{"compound": "Ra2CoReO6", "space_group": "Fm-3m, #225", "method": "r²SCAN+U", "spontaneous magnetization [T]": 0.17}
{"compound": "CaMgPtSn", "space_group": "Amm2", "method": "r2SCAN", "interband part of Im ε(ω) at a photon energy of 0.5 eV": 69, "interband part of Im ε(ω) at a photon energy of 0.75 eV": 38, "interband part of Im ε(ω) at a photon energy of 1 eV": 25, "interband part of Im ε(ω) at a photon energy of 1.25 eV": 22, "interband part of Im ε(ω) at a photon energy of 1.5 eV": 17, "interband part of Im ε(ω) at a photon energy of 2 eV": 15}
{"compound": "NiCoSe4", "space_group": "P2_1/c, #14", "method": "r2SCAN", "maximum ρλ over the transport axes [×10⁻¹⁶ Ω m²]": 64.3, "transport spin polarization [%]": 100}
{"compound": "ZnGa2Se2S2", "space_group": "C2, #5", "method": "r2SCAN", "single-crystal elastic constant C46 [GPa]": 0.1}
{"compound": "La2Cu5Zn12", "space_group": "R-3m, #166", "method": "r2SCAN", "cell volume per atom [Å³ per atom]": 15.6}
{"compound": "CoZr3Se6", "space_group": "R-3, #148", "method": "r2SCAN", "largest sphere-integrated spin magnetic moment [Bohr magnetons]": 1.88}
{"compound": "In2SnBr2Cl2", "space_group": "C2/m, #12", "method": "r²SCAN+rVV10", "modulus of the chlorine nuclear quadrupole coupling e²Qq/h [MHz]": 9.74, "highest Cl NQR frequency [MHz]": 5.51}
{"compound": "NH4CH2NS2", "space_group": "Pca2_1, #29", "method": "r²SCAN+rVV10", "E_hull [meV/atom]": 28, "atomisation energy per atom [eV atom⁻¹]": 3.68, "D_calc [g cm⁻³]": 1.55}
{"compound": "Y2CoGe2", "space_group": "C2/m, #12", "method": "r2SCAN", "maximum ρλ over the transport axes [×10⁻¹⁶ Ω m²]": 58.5, "transport spin polarization [%]": 23}
{"compound": "(H5O2)2(SO4)", "space_group": "P-42_1c, #114", "method": "r²SCAN+rVV10", "d_NN(H–O) [Å]": 0.99, "d_NN(S–O) [Å]": 1.48}
{"compound": "C36H36N2Si2", "space_group": "P-1, #2", "method": "r²SCAN + SOC", "valence-band spin-splitting energy [meV]": 0.00, "valence-band spin-splitting coefficient α [eV Å]": 0.00, "conduction band spin-splitting energy [meV]": 0.00, "coefficient α of the linear-in-k spin splitting in the conduction band [eV Å]": 0.00}
{"compound": "Rh8SbTe2", "space_group": "Immm, #71", "method": "r2SCAN", "electronic DOS at the Fermi energy [per eV per atom]": 0.86}
{"compound": "KYCuBr5", "space_group": "C2/c, #15", "method": "r²SCAN+rVV10", "E_hull [meV/atom]": 52, "atomisation energy per atom [eV atom⁻¹]": 3.73, "D_calc [g cm⁻³]": 3.89}
{"compound": "LaCoZn2", "space_group": "R3m", "method": "r2SCAN", "⟨q_Bader⟩(La) [e]": 1.32, "⟨q_Bader⟩(Co) [e]": -0.56, "⟨q_Bader⟩(Zn) [e]": -0.38}
{"compound": "Sc6Ir5Zn", "space_group": "Immm, #71", "system": "193Ir Mössbauer parameters", "method": "r2SCAN", "site-averaged isomer shift δ_IS (rel. to Ir metal) [mm/s]": 1.38}
{"compound": "TlInUCl6", "space_group": "P-31c", "method": "r²SCAN+U", "E_hull [meV/atom]": 76, "D_calc [g cm⁻³]": 4.01}
{"compound": "Cs2Na2ThSe4", "space_group": "C2/m, #12", "method": "HSE06", "calculated minimum direct band gap [eV]": 2.94, "calculated band gap including spin-orbit coupling [eV]": 2.88, "calculated E_g^dir (with SOC) [eV]": 2.88}
{"compound": "Nb5C2", "space_group": "C2/c, #15", "method": "r2SCAN", "interband part of Im ε(ω) at a photon energy of 0.5 eV": 73, "interband part of Im ε(ω) at a photon energy of 0.75 eV": 59, "interband part of Im ε(ω) at a photon energy of 1 eV": 43, "interband part of Im ε(ω) at a photon energy of 1.25 eV": 35, "interband part of Im ε(ω) at a photon energy of 1.5 eV": 30, "interband part of Im ε(ω) at a photon energy of 2 eV": 23}
{"compound": "Na4Pu3SbS8", "space_group": "R-3m, #166", "method": "r2SCAN", "E_hull [meV/atom]": 7, "atomisation energy per atom [eV atom⁻¹]": 4.16, "D_calc [g cm⁻³]": 5.29, "E_form (SOC) [eV atom⁻¹]": -1.631}
{"compound": "LiBi", "space_group": "P4/mmm", "method": "r2SCAN", "visible light transmission (VLT) through a 10 nm film [%]": 62, "bandwidth of hyperbolic dispersion [eV]": 1.17, "average interband ε₂ between 800 and 2500 nm": 9.5}
{"compound": "Ba2CuZn7", "space_group": "P-4m2", "method": "r2SCAN", "plasma energy ħω_p [eV]": 4.41, "r.m.s. Fermi speed [×10⁵ m/s]": 5.45, "ρ_0λ product [×10⁻¹⁶ Ω m²]": 15.1, "smallest principal plasma frequency [eV]": 3.80, "maximum plasma frequency [eV]": 4.69, "best-axis ρλ [×10⁻¹⁶ Ω m²]": 13.2}
{"compound": "Pt4SnSi", "space_group": "R-3m", "method": "r2SCAN", "3p orbital population per Si atom (occupied states)": 2.7, "band center ε_3p − E_F of occupied Si states [eV]": -5.61}
{"compound": "C4H10CuIN2", "space_group": "C2/m, #12", "method": "HSE06", "calculated minimum direct band gap [eV]": 3.87, "calculated band gap including spin-orbit coupling [eV]": 3.86, "calculated E_g^dir (with SOC) [eV]": 3.86}
{"compound": "Ti2RuZn", "space_group": "P4/mmm, #123", "method": "r2SCAN", "CIELAB lightness L*": 79, "a* coordinate in CIELAB color space": 2, "b* coordinate in CIELAB colour space": 5, "colour coordinate C* (CIELAB)": 5}
{"compound": "Sc5InGa3", "space_group": "P6_3/mcm, #193", "method": "r2SCAN", "4s orbital population per Ga atom (occupied states)": 1.3, "band center ε_4s − E_F of occupied Ga states [eV]": -6.37, "4p orbital population per Ga atom (occupied states)": 2.6, "band center ε_4p − E_F of occupied Ga states [eV]": -1.99}
{"compound": "Ac2NCl3", "space_group": "Ibam, #72", "method": "r²SCAN+rVV10", "shear modulus of elasticity [GPa]": 16.8, "Young's modulus of elasticity [GPa]": 44.4, "Poisson ratio": 0.32, "D_calc [g cm⁻³]": 6.02, "bulk modulus B [GPa]": 39.1, "universal anisotropy": 1.2}
{"compound": "NiTeSe2", "space_group": "P1, #1", "method": "r2SCAN", "calculated bandgap [eV]": 0.00}
{"compound": "MnFe3", "space_group": "Imm2, #44", "method": "r2SCAN", "calculated bandgap [eV]": 0.00}
{"compound": "PoO(SeO3)", "space_group": "Ima2, #46", "method": "r²SCAN shifted to the HSE06 gap + SOC", "lowest photon energy with direct absorption coefficient α_dir ≥ 1 μm⁻¹ [eV]": 3.48, "calculated excess of the optical onset over the energy gap [eV]": 0.15, "lowest photon energy with direct absorption coefficient α_dir ≥ 10 μm⁻¹ [eV]": 3.72, "direct contribution to the absorption coefficient at 589 nm [per μm]": 0.00, "maximum theoretical PV efficiency for a 0.5-micrometer-thick absorber (direct absorption only) [%]": 1.3}
{"compound": "La2Pd2In3", "space_group": "C2/m, #12", "method": "r2SCAN", "mean Bader atomic volume of lanthanum [Å3]": 24.0, "mean Bader atomic volume of palladium [Å3]": 23.7, "mean Bader atomic volume of indium [Å3]": 24.5}
{"compound": "Hf2ReRh", "space_group": "Fm-3m, #225", "method": "r2SCAN", "absorption cross section per particle volume (C_abs/V) for a small sphere immersed in water, 400 to 700 nm [μm²/μm³]": 13, "absorption cross section per particle volume (C_abs/V) for a small sphere immersed in water, 700 to 1350 nm [μm²/μm³]": 4.0}
{"compound": "MgAu2(SO4)4", "space_group": "Fdd2, #43", "method": "r2SCAN", "principal component of the electric field gradient at the magnesium site [×10²¹ V/m²]": 0.42, "asymmetry parameter of the electric field gradient at Mg": 0.47, "modulus of the magnesium nuclear quadrupole coupling e²Qq/h [MHz]": 2.00, "highest Mg NQR frequency [MHz]": 0.577}